formula & space group & method & ACFDT-RPA exfoliation energy E$_{exf}$ [meV/Å²] \\
\hline
2H-SnS2 & P-3m1 & the RPA on parting layers (on PBEsol's orbitals, with r²SCAN+rVV10's spacing and relaxation) & 15.8 \\